Calculated properties

the gas-phase reaction H2O + cyclo[OSiH2OSiH2] → HOSiH2OSiH2OH (second reactant: a molecular model of a siloxane ring of two Si; surface modeled: silica) was studied in ωB97X-D3(BJ), where its ΔS<sub>r</sub>(T = 298 K, P = 1 bar) equals -106.0 J/(mol K) and its ΣZPE(products) − ΣZPE(reactants) equals 8.0 kJ mol⁻¹.

the gas-phase oxidative addition of NH<sub>3</sub> to Pt(CH<sub>3</sub>)<sub>2</sub>(CO)<sub>2</sub> to form PtH(CH<sub>3</sub>)<sub>2</sub>(NH<sub>2</sub>)(CO)<sub>2</sub> was studied in ωB97X-D3(BJ), where its ΔS<sub>r</sub>(T = 298 K, P = 1 bar) equals -147.7 J/(mol K) and its ΣZPE(products) − ΣZPE(reactants) equals 4.1 kJ mol⁻¹.

Within ωB97X-D3(BJ), RhCl(PF3)2 + SiH2 → Rh(SiH2Cl)(PF3)2 (insertion, gas phase) is found to have a ΔS<sub>r</sub>(T = 298 K, P = 1 bar) of -157.7 J/(mol K) and a ΣZPE(products) − ΣZPE(reactants) of 15.8 kJ mol⁻¹.

the gas-phase abstraction MoO2F2 + H → MoO2F + HF was studied in ωB97X-D3(BJ), where its ΔS<sub>r</sub>(T = 298 K, P = 1 bar) equals 53.4 J/(mol K) and its ΣZPE(products) − ΣZPE(reactants) equals 15.6 kJ mol⁻¹.

Within ωB97X-D3(BJ), the gas-phase ligand exchange WF6 + Si2H6 → WHF5 + SiH3SiH2F is found to have a ΔS<sub>r</sub>(T = 298 K, P = 1 bar) of 53.4 J/(mol K) and a ΣZPE(products) − ΣZPE(reactants) of 1.6 kJ mol⁻¹.

Within ωB97X-D3(BJ), the gas-phase reaction MoOCl4 + SiF(OH)(OSiH3)2 → MoO(OSiF(OSiH3)2)Cl3 + HCl (second reactant: a molecular model of a silanol beside a fluoride; surface modeled: silica) is found to have a ΔS<sub>r</sub>(T = 298 K, P = 1 bar) of -61.6 J/(mol K) and a ΣZPE(products) − ΣZPE(reactants) of -6.7 kJ mol⁻¹.

the metathesis reaction PtCl2(CO)2 + Al(CH3)3 → Pt(CH3)Cl(CO)2 + Al(CH3)2Cl in the gas phase was studied in ωB97X-D3(BJ), where its ΔS<sub>r</sub>(T = 298 K, P = 1 bar) equals 11.9 J/(mol K) and its ΣZPE(products) − ΣZPE(reactants) equals 5.1 kJ mol⁻¹.

Within ωB97X-D3(BJ), the gas-phase protolysis Mo(CH2CHCH2)Cp(CO)2 + HI → MoCpI(CO)2 + CH3CHCH2 is found to have a ΔS<sub>r</sub>(T = 298 K, P = 1 bar) of 54.1 J/(mol K) and a ΣZPE(products) − ΣZPE(reactants) of 6.8 kJ mol⁻¹.

Within ωB97X-D3(BJ), the metathesis reaction HfI<sub>4</sub> + AlH(CH<sub>3</sub>)<sub>2</sub> → HfHI<sub>3</sub> + Al(CH<sub>3</sub>)<sub>2</sub>I in the gas phase is found to have a ΔS<sub>r</sub>(T = 298 K, P = 1 bar) of 22.6 J/(mol K) and a ΣZPE(products) − ΣZPE(reactants) of 1.5 kJ mol⁻¹.

the gas-phase protolysis PtCl2(CO)2 + HN(CH3)2 → Pt(N(CH3)2)Cl(CO)2 + HCl was studied in ωB97X-D3(BJ), where its ΔS<sub>r</sub>(T = 298 K, P = 1 bar) equals -25.9 J/(mol K) and its ΣZPE(products) − ΣZPE(reactants) equals -13.7 kJ mol⁻¹.

Within ωB97X-D3(BJ), the gas-phase reaction Ru(C2H5)Cp(CO)2 + SiCl(OSiH3)3 → RuCpCl(CO)2 + Si(OSiH3)3(CH2CH3) (second reactant: a molecular model of a chloride; surface modeled: silica) is found to have a ΔS<sub>r</sub>(T = 298 K, P = 1 bar) of -8.2 J/(mol K) and a ΣZPE(products) − ΣZPE(reactants) of -0.2 kJ mol⁻¹.

the metathesis reaction RuF5 + BH3 → RuHF4 + BH2F in the gas phase was studied in ωB97X-D3(BJ), where its ΔS<sub>r</sub>(T = 298 K, P = 1 bar) equals 16.5 J/(mol K) and its ΣZPE(products) − ΣZPE(reactants) equals 4.0 kJ mol⁻¹.